Simulation summary

crystal	space group	case	theory	remark	net spin magnetic moment per cell [μ_B]	largest local magnetic moment (spin contribution) [μ_B]
trigonal Li6NCl3	P-3m1, #164	S-on-Cl substitution (S_Cl) (site 1 of 2), 1 in 12	DFT-r2SCAN	doubtful: the moment doesn't fit the electron count, so bands are partly filled on this k-mesh	0.777	0.142